{"formula": "Hf4Ga2CN", "sg": "P-3m1", "xc": "r2SCAN", "remark": "doubtful: the average over energy may be far from the value at the Fermi level itself, and can even change the other way", "density of states within about 0.2 eV of the Fermi level [states/eV per atom]": 0.325}